First-principles data

ordered Cd0.25Hg0.25Zn0.5S (space group No. 156) ((0001)-plane biaxial strain: -2%) was studied in Stillinger-Weber (force field), where its elastic strain energy equals 7.985 meV per atom and its mean biaxial stress (tension positive) equals -2.811 GPa. Within PET-OMat-S (machine-learned potential), CdInGaSe4 (space group No. 82) ((110)-plane biaxial strain: -3%) is found to have an elastic strain energy of 10.75 meV per atom and a mean biaxial stress (tension positive) of -2.153 GPa. Within PET-MAD-S 1.6 (machine-learned potential), ordered TiSi0.5Ge0.5 (space group No. 51) (biaxially strained by +4.5% in the (100) plane, cell otherwise fixed) (remark: doubtful: it relaxed to a cell whose proportions differ from the given one's by over 8%) is found to have an elastic strain energy of 33.82 meV per atom and a mean biaxial stress (tension positive) of 6.651 GPa. Mg6CoNi2 (space group No. 3) ((001)-plane biaxial strain: +2%) was studied in MACE-MPA-0 (machine-learned potential), where its elastic strain energy equals 4.714 meV per atom and its mean biaxial stress (tension positive) equals 2.131 GPa. Within PET-OMat-S (machine-learned potential), Hf2Zr5CN6 (space group No. 8) ((001)-plane biaxial strain: +2.4%) is found to have an elastic strain energy of 18.64 meV per atom and a mean biaxial stress (tension positive) of 10.13 GPa. Within PET-MAD-S 1.6 (machine-learned potential), TiSi2-type titanium digermanide ([010]–[001] shear strain: +5.4%) is found to have an elastic strain energy of 10.58 meV per atom and a shear stress τ of 3.991 GPa. HgZnS2 (space group Cm) (-0.8% biaxial strain in the (001) plane) was studied in Stillinger-Weber (force field), where its elastic strain energy equals 0.905 meV per atom and its mean biaxial stress (tension positive) equals -0.816 GPa. Within DFT-PBE, CsP4F13 (space group I-4) (-2.25% uniaxial strain along [001], other dimensions held) is found to have an elastic strain energy of 1.199 meV per atom and a uniaxial stress (+ tensile, − compressive) of -0.305 GPa. ScBi2GaO6 (space group No. 148) ((0001)-plane biaxial strain: -1%) was studied in MACE-MPA-0 (machine-learned potential), where its elastic strain energy equals 2.362 meV per atom and its mean biaxial stress (tension positive) equals -2.868 GPa. Within PET-OMAD-S (machine-learned potential), TaRu2Al (space group No. 123) ([100]–[001] shear strain: +1.5%) is found to have an elastic strain energy of 1.169 meV per atom and a shear stress τ of 1.730 GPa. Within MACE-MPA-0 (machine-learned potential), ullmannite nickel antimonide sulfide ((001)-plane biaxial strain: +0.8%) is found to have an elastic strain energy of 1.505 meV per atom and a mean biaxial stress (tension positive) of 1.678 GPa. Within MACE-MPA-0 (machine-learned potential), ordered Sc0.4In0.4Ga0.2N (space group No. 160) ((0001)-plane biaxial strain: -1%) is found to have an elastic strain energy of 3.065 meV per atom and a mean biaxial stress (tension positive) of -4.263 GPa.